{"compound": "gaseous Ta(NEt2)2", "system": "name: bis(diethylamido)tantalum", "method": "ωB97M-V//ωB97X-D3(BJ)", "Ta 6s character of the orbital vacated on vertical ionization [%]": 53, "Ta 5d character of the orbital vacated on vertical ionization [%]": 40, "RMS radius of the vertically ionized orbital [Å]": 1.9}
{"compound": "gaseous TaF(NH2)", "system": "name: amidofluorotantalum", "method": "ωB97M-V//ωB97X-D3(BJ)", "remark": "a ground state's spin is unsure", "Ta 6s character of the orbital vacated on vertical ionization [%]": 62, "Ta 5d character of the orbital vacated on vertical ionization [%]": 33, "RMS radius of the vertically ionized orbital [Å]": 1.7}
{"compound": "gaseous Ta(SH)", "system": "name: (sulfanyl)tantalum", "method": "ωB97M-V//ωB97X-D3(BJ)", "remark": "a ground state's spin is unsure", "Ta 6s character of the orbital vacated on vertical ionization [%]": 75, "Ta 5d character of the orbital vacated on vertical ionization [%]": 21, "RMS radius of the vertically ionized orbital [Å]": 1.9}
{"compound": "gaseous Ta(OH)2", "system": "name: dihydroxotantalum", "method": "ωB97M-V//ωB97X-D3(BJ)", "remark": "a ground state's spin is unsure", "Ta 6s character of the orbital vacated on vertical ionization [%]": 65, "Ta 5d character of the orbital vacated on vertical ionization [%]": 34, "RMS radius of the vertically ionized orbital [Å]": 1.8}
{"compound": "gaseous Ta(NtBu)(NH2)", "system": "name: amido(tert-butylimido)tantalum", "method": "ωB97M-V//ωB97X-D3(BJ)", "Ta 6s character of the orbital vacated on vertical ionization [%]": 57, "Ta 5d character of the orbital vacated on vertical ionization [%]": 33, "vacated-MO fraction outside the free atoms' occupied AO shells (vertical ionization) [%]": 6, "RMS radius of the vertically ionized orbital [Å]": 1.8}
{"compound": "gaseous Ta(NtBu)(NMe2)", "system": "name: (tert-butylimido)(dimethylamido)tantalum", "method": "ωB97M-V//ωB97X-D3(BJ)", "Ta 6s character of the orbital vacated on vertical ionization [%]": 57, "Ta 5d character of the orbital vacated on vertical ionization [%]": 33, "vacated-MO fraction outside the free atoms' occupied AO shells (vertical ionization) [%]": 5, "RMS radius of the vertically ionized orbital [Å]": 1.8}